First-principles data

Formula  Case  Functional  Remark  Result
COOH adsorbed on the (111) face of iridium already covered with 1.9 cyclopentadienyl ligands per square nanometer  1.61 nm² surface supercell  r2SCAN+rVV10//rev-vdW-DF2  the same calculation in rev-vdW-DF2 missed its lab check on clean surfaces; the layer has a lower arrangement that the search missed  formation energy relative to H2O(g), CH4(g) and H2(g) 1.05 eV
PFO* on Rh(100)  -  optB88-vdW//rev-vdW-DF2  the same calculation in rev-vdW-DF2 missed its lab check  formation energy (gas-phase reference states: H2O, PH3, HF, H2) -2.98 eV
OOH adsorbed on Ru(0001) precovered with 3.1 Me-amd per nm²  1.59 nm² cell, Me-amd: N,N'-dimethylacetamidinate  r2SCAN+rVV10//rev-vdW-DF2  the same calculation in rev-vdW-DF2 missed its lab check on clean surfaces; an adsorbed state may be short-lived  formation energy with H2O(g) and H2(g) as reference states 3.02 eV
CH3NCH adsorbed on Si-terminated IrSi(011) (axes b < a < c) precovered with 7.6 Si per nm²  1.57 nm² cell  rev-vdW-DF2  this method missed its lab check on clean surfaces  formation energy relative to CH4(g), NH3(g) and H2(g) 0.64 eV; change in adsorption energy relative to the clean surface (positive = weaker binding) -0.83 eV